r²SCAN on r²SCAN+rVV10 geometries run on bare Al(111), surface Al atom (bonded to 7 Al, and to C of the adsorbate; 0.3 Å above the adsorbate-free surface's top heavy atom) beside the adsorbed product of the step RuCp2 → Ru(C5H5)* + C5H5*, coverage 0.91 per nm² (remark: the product may have lower forms) finished: Bader effective charge of aluminum in the ground state = 0.52 e, QTAIM charge of Al in the presence of the core hole, including the hole's charge = -0.81 e
r²SCAN on r²SCAN+rVV10 geometries run on AlN(10-10), with one NH2 on each top Al and one H on each top N, surface Al atom (bonded to 3 N, and to F of the adsorbate; 1.8 Å below the adsorbate-free surface's top heavy atom) beside reacted WF6 (split into F5H2NW (with NH2 from the slab, on N) and F (on Al)), coverage 1.08 per nm² (remark: other products may be lower) finished: Bader effective charge of aluminum in the ground state = 2.43 e, QTAIM charge of Al in the presence of the core hole, including the hole's charge = 2.80 e